DFT results

C-decorated Σ3(111)/[1-10] coherent twin GB in fcc-Ir, interstitial solute, areal density 1.3 nm⁻² / r2SCAN (remark: the solute's site lies off the boundary plane) / shortest carbon-iridium distance 2.03 Å / net atomic charge of the C solute from Bader analysis -0.67 e / solute-induced expansion normal to the boundary (relative to the clean boundary) 0.06 Å
tetragonal SrTiO3 in I4/mcm, Cr on Ti's site, charge 0, spin 1, about C1 symmetry, nucleus: O with 1 Ti at 1.89 Å, 1 Cr at 2.01 Å and 2 Sr at 2.65 to 2.67 Å, 2.01 Å from the atom with the most spin / PBEsol on HSE06 geometries (remark: some of the distortion may be the host's own) / ¹⁷O A_iso 1.72 MHz / axial component of the ¹⁷O hyperfine tensor, (A∥ − A_iso)/2 -1.23 MHz / eQV_zz/h at the ¹⁷O nucleus -1.81 MHz / net spin within the atom's Voronoi cell 0.004 electrons
amorphous InGaO_x (In/Ga = 3/1), O atom (bonded to 3 In; 2.39 Å from the defect) at an O vacancy holding one H (charge +1; as H on metal; the missing O was bonded to 3 In and 1 Ga; nearest metals Ga at 2.0 Å, In at 2.1 Å, In at 2.2 Å, In at 2.4 Å and In at 3.6 Å) / LAK on r2SCAN geometries (remark: such values missed their lab check; a learned potential made the glass) / oxygen-17 quadrupolar coupling C_Q 4.04 MHz
antipolar orthorhombic (Pbca) ZrO2 with S on 1.56% of the anion sites, no external stress, supercell composition Zr32O63S / r2SCAN+rVV10 (remark: not checked against measurements) / shortest pseudocubic lattice parameter 5.051 Å / middle pseudocubic lattice parameter 5.093 Å / longest pseudocubic lattice constant 5.279 Å
HfZrO4 in Pc, Ga on Hf's site next to N on O's site, polar orthorhombic phase, Hf and Zr in alternate (001) planes, charge -1, spin 1/2, on the O site with 2 Hf and 1 Zr at a mean 2.11 Å, about C1 symmetry, nucleus: O with 1 Hf at 2.00 Å, 1 Ga at 2.10 Å and 1 Zr at 2.11 Å, 2.7 Å from the atom with the most spin / HSE06 (remark: this charge is never the stable one) / ¹⁷O A_iso -5.64 MHz / axial component of the ¹⁷O hyperfine tensor, (A∥ − A_iso)/2 -3.59 MHz / net spin within the atom's Voronoi cell 0.019 electrons / s-orbital spin population in the atom's PAW sphere 0.001 electrons / p-orbital spin population in the atom's PAW sphere 0.016 electrons
adsorbate-free RuAl(110), ordered monolayer of the thiol C12H23F3S (R-SH → RS* + ½ H2, R = 12,12,12-trifluorododecyl), molecular coverage 3.19 nm⁻², 2 per periodic cell / rev-vdW-DF2 (remark: this kind of calculation missed its lab check; r2SCAN+rVV10's magnetism here may be an artefact) / monolayer thickness (top atom of the uncoated surface to top atom of the molecules, excluding H) 11.7 Å
non-crystalline In–Ga–Zn oxide with [In]:[Ga]:[Zn] = 10:1:1, In atom (bonded to 5 O; 3.94 Å from the defect) at interstitial H (charge +1; as a hydroxyl; nearest metals In at 2.5 Å, In at 2.6 Å, In at 2.6 Å, In at 2.7 Å and In at 3.2 Å) / HSE06 on r2SCAN geometries (remark: such values missed their lab check, which had only other elements; a learned potential made the glass) / indium-115 quadrupolar coupling C_Q 162 MHz
SiH3N(CH3)2 adsorbed on the W-precovered (18.5 nm⁻²), Si-terminated (112) surface of tetragonal WSi2, surface cell area 1.24 nm² / RPBE//rev-vdW-DF2 (remark: the same calculation in rev-vdW-DF2 missed its lab check on clean surfaces; a pose with a barely broken bond is lower; an adsorbed state may be short-lived; it may split as it lands; the layer is metastable) / adsorption energy E_ads (negative = bound) -2.69 eV
supported Ag_6 cluster on a single layer of MoSe2, unreacted adsorbed state / HSE06+D3(BJ)//r2SCAN+rVV10 (remark: the same calculation in r2SCAN+rVV10 missed its lab check; the flat form isn't level) / ΔE(upright or heaped − flat-lying) -0.23 eV
NH2/NH-terminated β-Si3N4(0001) (6.0 NH2 nm⁻², 6.0 NH nm⁻²), reaction CoCp(CO)2 → Co(C5H5)(CO)* + CO (neutral ligand's displacement), 1.50 nm² surface cell / transition-state theory on rev-vdW-DF2//r2SCAN+rVV10 (remark: not checked against measurements; a spin crossing wasn't calculated; its electronic state is in doubt) / common logarithm of the rate constant in s⁻¹ for the adsorbed reactant to cross the barrier at 300 °C -0.4 / common logarithm of the rate constant in s⁻¹ for the adsorbed reactant to cross the barrier at 400 °C 1.5
dissociation of cyclic CH(SiH2)CHCHCHCH* into (Cp)* + SiH2* on Si/Ti-terminated Ti5Si3(0001) / r2SCAN+rVV10//rev-vdW-DF2 (remark: the same calculation in rev-vdW-DF2 missed its lab check; run without spin, with rev-vdW-DF2's change with spin added; the program warned about an electronic state) / E_TS − E_IS, with the adsorbed reactant as initial state 0.33 eV
non-crystalline In–Ga–Zn oxide with [In]:[Ga]:[Zn] = 1:4:1, O atom (bonded to 3 Ga; 3.75 Å from the defect) at an O vacancy holding two H (charge +2; as one H on metal and a hydroxyl; the missing O was bonded to 2 Ga and 1 Zn; nearest metals Ga at 1.9 Å, Ga at 2.2 Å, Zn at 2.6 Å, Ga at 3.0 Å and Ga at 3.6 Å) / LAK on r2SCAN geometries (remark: such values missed their lab check; a learned potential made the glass) / oxygen-17 quadrupolar coupling C_Q 5.95 MHz